Computed values

Within r²SCAN+rVV10, Rb2HgTe2 in Ibam is found to have a distance to the convex hull of 0.0 meV/atom, an atomisation energy per atom of 2.39 eV per atom, a crystallographic density Dx of 5.08 g/cm^3 and a formation enthalpy with spin-orbit coupling of -0.909 eV per atom. Within DFT-HSE06, CeCrB2O6 in R-3 is found to have a max abs(m) in Cr atomic spheres of 2.49 μ_B and a max abs(m) in Ce atomic spheres of 0.96 μ_B. Within DFT-r2SCAN, Ga4CuNiMg2 in Amm2 is found to have an optical reflectivity R at 450 nm of 60 %, an optical reflectivity R at 550 nm of 60 %, an optical reflectivity R at 633 nm of 58 % and an optical reflectivity R at 650 nm of 58 %. Within DFT-r2SCAN, IrNiYb in Imma is found to have a g(EF) of 1.81 per eV per atom. Within DFT-r2SCAN, Mg2YCa in P4/mmm is found to have a heat of formation of -0.1 eV per atom. Within DFT-r2SCAN, ZrCu2TeSeS in C2/m is found to have an elastic constant C44 of 16.4 GPa, an elastic constant C55 of 18.2 GPa, an elastic constant C66 of 20.6 GPa, an elastic constant C15 of 13.0 GPa, an elastic constant C25 of 5.9 GPa and an elastic constant C35 of 5.8 GPa. Au2IrLa5 in Pbam was studied in DFT-r2SCAN, where its lightness in the CIE L*a*b* color space equals 82, its a* equals -4, its CIELAB b* equals 18 and its C* equals 18. Within DFT-r2SCAN, ZnTa4Si in P4/mcc is found to have an elastic constant C11 of 353 GPa, an elastic constant C12 of 156 GPa, an elastic constant C13 of 131 GPa, an elastic constant C33 of 376 GPa, an elastic constant C44 of 152 GPa and an elastic constant C66 of 134 GPa. BiCaSe2F in P4/nmm was studied in r²SCAN+rVV10, where its valence-band separation Ev1 − Ev2 equals 0.00 eV. Li6O5PBr in F-43m was studied in DFT-r2SCAN, where its Pugh ratio (K/G) equals 1.74, its longitudinal acoustic velocity equals 6.46 km/s, its shear-wave speed cs equals 3.69 km/s, its Debye sound velocity vD equals 4.10 km/s, its T_Debye equals 550 K and its minimum lattice thermal conductivity κ_min equals 1.6 W/(m·K). Within r²SCAN+rVV10, C15H13Cl3N3NdO in P-1 is found to have a valence-band hole effective mass at an angle of 17° to a of 1.6 m_e, a hole mass mh at 20° off the b-axis of 4.6 m_e and an effective mass of holes at an angle of 18° to [111] of 17 m_e. ZnAg5 in P4/mmm was studied in DFT-r2SCAN, where its bulk modulus K equals 105 GPa.